* thermal atomic layer deposition of Ni on Ni(111) from NiCl2 and B2H6, with NiCl2 dosed first, doses: 10 Pa for 2 s then 100 Pa for 10 s, with 5 s purges: a mean-field microkinetic model on rev-vdW-DF2 (worse than guessing on published processes) (remark: this model missed its lab check; growth may be false or begin too cold, as the functionals may put it too far downhill; saturation is unsure, as dense layers rebuild the surface; unlimited, CVD-like growth from an endless supply of gas) net Ni growth per cycle at 400 °C 43 atoms/nm²
* thermal ALD of NiSi on Ni/Si-terminated NiSi(010) (axes b < a < c) from Ni(EtCp)2, then Si2Cl6, then H2, doses: 10 Pa for 2 s then 100 Pa for 10 s then 100 Pa for 10 s, with 5 s purges: a mean-field microkinetic model on RPBE//rev-vdW-DF2 (worse than guessing on published processes) (remark: this model missed its lab check; may include a sideways shift of the top layer, which this method favours; growth from the precursor alone may be false; the model has no sink for the precursor's carbon, so any that stays limits growth; no growth of NiSi; that may be false, as this functional puts deposition too far uphill) net Ni growth per cycle at 400 °C 0.00 atoms/nm², net Si growth per cycle at 400 °C 0.00 atoms/nm²